First-principles data

Compound & Case & Method & Remark & Minimum removal energy over the sites sampled, any ligands coming from the surface [eV] \\
\hline
Si(100) slab with Cl surface coverage of 10.2 atoms per square nanometre, built from the bare p(2×2) surface with buckled dimers & removal of one surface atom as SiCl2(g), 1.18 nm² surface cell & HSE06//r2SCAN+rVV10 & not checked against measurements; a rebuilt layer, which a real surface needn't reach; an upper bound & 1.40 \\
(0001)-oriented ruthenium with a clean surface & removal of one surface atom as Ru(g), 0.76 nm² surface cell & r2SCAN+rVV10 & not checked against measurements; an upper bound & 8.33 \\